Task: estimate the RPBE//rev-vdW-DF2 result for Rh(CH₂CHCH₂)(CO)₂(ads) on (Al,Rh)-terminated RhAl(110) with CH₃(ads) already present at 5.9 nm⁻² (1.01 nm² cell) (remark: the same calculation in rev-vdW-DF2 missed its lab check on clean surfaces).
Answer: adsorption energy (negative if bound) 0.21 eV and change in adsorption energy from the clean surface (positive if weaker) 1.68 eV

Task: estimate the LAK on r2SCAN geometries result for an O atom (bonded to 3 In and 1 Ga; 2.72 Å from the defect) at an O vacancy holding two H (charge +2; as one H on metal and a hydroxyl; the missing O was bonded to 2 In and 1 Ga; nearest metals In at 2.0 Å, In at 2.1 Å, Ga at 2.8 Å, Ga at 3.0 Å and Ga at 3.4 Å) in amorphous In-Ga-Zn oxide (In:Ga:Zn = 3:2:1) (remark: such values missed their lab check; a learned potential made the glass; the sign means little, as η is near 1).
Answer: quadrupole coupling C_Q of ¹⁷O 1.15 MHz

Task: estimate the PBEsol on rescaled r2SCAN geometries result for a free-standing 0.64 nm thick (110) film of cubic AlNb₃ (space group Pm3̄n) (7 atomic layers, both faces Nb-terminated and cut 0.92 Å above the next Al layer, 300 K, current along [1-10]) (remark: not checked against measurements).
Answer: ballistic conductance per width (Fermi level shifted by -0.2 eV) 5.81 G₀/nm, ballistic conductance per width (Fermi level shifted by -0.1 eV) 4.73 G₀/nm, ballistic conductance per width (Fermi level shifted by +0.1 eV) 3.39 G₀/nm and ballistic conductance per width (Fermi level shifted by +0.2 eV) 3.83 G₀/nm

Task: estimate the HSE result for a Cl_O-Li_Ga pair in monoclinic Ga₂O₃ (charge +1, spin 1, on the Ga site with 4 O at a mean 1.84 Å and the O site with 3 Ga at a mean 1.91 Å, about Cs symmetry, nucleus: Ga with 4 O at 1.82 to 1.89 Å, 1.89 Å from the atom with the most spin, mean of 2 alike) (remark: the isotropic part lacks core polarization).
Answer: principal ⁶⁹Ga hyperfine value (smallest in size) -35.1 MHz, principal ⁶⁹Ga hyperfine value (middle in size) -36.7 MHz and principal ⁶⁹Ga hyperfine value (largest in size) -37.3 MHz

Q: What does r²SCAN give for a Mg_Ga-Sn_Ga pair in cubic GaAs (charge 0)?
A: The Bader charge of As (one atom 1.6 Å from the defect's centre) is -0.90 e, the Bader charge of As (mean over 2 atoms 3.2 Å from the defect's centre) is -0.94 e, the Bader charge of As (mean over 2 atoms 3.3 Å from the defect's centre) is -0.67 e, the Bader charge of Ga (one atom 3.5 Å from the defect's centre) is 0.67 e, the Bader charge of As (one atom 4.3 Å from the defect's centre) is -0.94 e and the Bader charge of As (one atom 4.4 Å from the defect's centre) is -0.67 e.

Task: estimate the PBEsol (partly with r2SCAN force constants) + T-matrix and Boltzmann transport result for the Mgᵢ defect in rutile GeO₂ (space group P4₂/mnm) (charge +2, no free-carrier scattering, 1e20 defects/cm³, averaged over directions) (remark: the same calculation in r2SCAN missed its lab check on dopants that give free carriers; the defect's scattering is probably a little low).
Answer: reduction of the lattice thermal conductivity at 300 K 34 % and added thermal resistivity at 300 K 12 m K/kW

Q: What does r2SCAN on HSE06 geometries give for a Mn_Ga-Sn_Ga pair in wurtzite GaN (space group P6₃mc) (charge +1, spin 2, about C1 symmetry, nucleus: Ga with 4 N at 1.94 to 1.95 Å, 3.18 Å from the atom with the most spin)?
A: The net spin on the atom (in its Voronoi cell) is 0.012 electrons.

Task: estimate the PBEsol on HSE06 geometries result for a Ge_Y-Ge_Y pair in C-type Y₂O₃ (charge -1, spin 1/2, on the Y site with 6 O at a mean 2.28 Å and the Y site with 6 O at a mean 2.28 Å, about C1 symmetry, nucleus: Ge with 3 O at 1.78 to 1.87 Å, part of the defect and with the most spin) (remark: this charge is never the stable one; the isotropic part lacks core polarization).
Answer: isotropic ⁷³Ge hyperfine coupling a -731 MHz and axial ⁷³Ge hyperfine coupling b (A∥ = a + 2b) -15.8 MHz

Task: estimate the r2SCAN + harmonic transition-state theory result for Br migration by the interstitial mechanism in TaC (space group Fm-3m) (at rest Br takes a site of C and pushes that atom out) (remark: not checked against measurements; the small cell strains the interstitial, raising its energy; the small cell strains the saddle, raising its energy; a lower path may have been missed; most of the impurity would be trapped at vacancies, so a measured diffusivity would be lower).
Answer: log10 of the diffusivity in m²/s (100 °C) -69.7, log10 of the diffusivity in m²/s (400 °C) -42.0, log10 of the diffusivity in m²/s (800 °C) -29.1, activation energy of diffusion (Arrhenius slope at 400 °C) 4.61 eV and log10 of the diffusion prefactor D0 in m²/s (400 °C) -7.5

Q: What does PBEsol on HSE06 geometries give for Ag on Si's site in 3C-SiC (space group F-43m) (3C polytype, charge +1, spin 1, about C3v symmetry, nucleus: Si with 4 C at 1.85 to 1.88 Å, 1.85 Å from the atom with the most spin, mean of 6 alike)?
A: The net spin on the atom (in its Voronoi cell) is 0.016 electrons.

Task: estimate the r2SCAN ΔSCF on r2SCAN+rVV10 geometries result for a C atom (in C6H18HfN3; bonded to 3 H and N; one of 6 alike) of the adsorbed product of the step O-H* + Hf(NMe2)4 → O-Hf(NMe2)3* + HNMe2 on OH/H-terminated Si₀.₅Ge₀.₅(100) (OH on Si and H on Ge of each dimer, alternating sides along the row) (coverage 0.82 per nm²) (remark: not checked against measurements; one random arrangement of the alloy; the product may have lower forms).
Answer: core-level C 1s binding-energy shift (relative to C bonded to 3 H and N in gaseous Hf(NMe2)4, a mean over 8 such atoms) -0.58 eV, initial-state part of the C 1s shift (relative to C bonded to 3 H and N in gaseous Hf(NMe2)4, a mean over 8 such atoms) 0.27 eV and final-state (screening) part of the C 1s shift (relative to C bonded to 3 H and N in gaseous Hf(NMe2)4, a mean over 8 such atoms) -0.85 eV

Task: estimate the r2SCAN+rVV10 result for the reaction Si-O + NH3 → Si-NH2 + H-O of one molecule with one Si-O bond in amorphous-phase La₂Si₂O₇ (at one 1.71 Å bond picked as typical, with the attacked Si bonded to 4 O, and the leaving O to 2 Si and 1 La at angles of 88° and 127° to the bond, with the molecule beside it, before it reacts) (remark: a learned potential made the glass; other bonds change too).
Answer: Bader charge of the attacked Si 3.19 e, Bader charge of the leaving O -1.65 e, Bader charge of the molecule's N -1.34 e and Bader charge of the transferred H 0.46 e